Within DFT (r2SCAN), Ra5Rh14B10 [Fmmm] is found to have a formation energy of -0.4 eV per atom.
tetragonal BiCdMn [#129] was studied in DFT (r2SCAN), where its mass density equals 8.77 g/cc, its cohesion energy equals 2.18 eV per atom and its total DOS at the Fermi energy equals 0.45 per eV per atom.
orthorhombic InMg$_2$SbN$_4$ [#31] was studied in DFT (r2SCAN), where its incompressibility equals 131 GPa.
Within r2SCAN+rVV10, monoclinic CuLiSe$_2$ [#14] is found to have a volume per atom of 21 Å^3/atom.